Calculated properties

PBEsol gives Ga2AlP2As (space group P-3m1) (at 3 GPa) a D(E) averaged from about 0.2 eV below to about 0.2 eV above EF of 0.413 states/eV per atom. LDA gives AlPdF6 (space group C2/m, no. 12) (remark: doubtful: it includes the strain energy of another functional's geometry) an E_f of -2.48 eV per atom. PBEsol gives PbSrCs2Cl6 (space group Fm-3m, no. 225) an atomic volume of 35.6 A^3/atom. PBEsol predicts that IrLaSiO (space group P4/nmm, no. 129) (remark: without LO-TO splitting) has a top zone-centre optical mode of 657 1/cm. rVV10 gives HfSnS3Se (space group Pm) (on the lattice of TiSnS3Se) a lowest ω_opt(Γ) (< 0 if imaginary) of 39.43 1/cm. HSE06 predicts that Mn2Ba3S6 (space group I4/mmm, no. 139) has a D(E) averaged from about 0.4 eV below to about 0.4 eV above EF of 0.261 states/eV per atom, a degree of spin polarisation around EF of 64.67 % and a largest single-site spin moment (m_max) of 4.091 Bohr magnetons. LDA gives WCdBa2O6 (space group I4/m, no. 87) a calculated smallest direct gap of 3.310 eV. PBEsol gives Rb2HfCl4Br2 (space group I4/mmm) an E_f of -1.96 eV per atom.